{"compound": "CaLa4Y15", "space_group": "P4/mmm, tetragonal", "method": "r2SCAN meta-GGA", "V/N [Å³ per atom]": 35}